[LDA] Hf3Se4Te2 (space group P-3m1), bromine on the tellurium site, sublattice concentration 1/8: density of electronic states g(E) within roughly 0.4 eV on either side of the Fermi level = 0.200 states/eV per atom